cubic W6Co6C in Fd-3m; r²SCAN; density of states at the Fermi level: 0.73 per eV per atom